First-principles data

Calculations on an O atom (neighbours Ga at 1.94 Å (which has 5 O), In at 2.08 Å (4 O), In at 2.19 Å (6 O); 3.5 Å from the defect) at an O vacancy (charge 0; the missing O was bonded to 2 In and 2 Ga; nearest metals Ga at 1.7 Å, In at 1.8 Å, In at 2.4 Å, Ga at 2.5 Å and In at 3.3 Å) in InGaZnO<sub>4</sub> in a low-density amorphous state at 5.53 g/cm³ with r2SCAN (remark: such values missed their lab check; a learned potential made the glass) yield a ¹⁷O quadrupole coupling constant (C_Q) of 4.73 MHz and a quadrupole asymmetry parameter η of 0.46.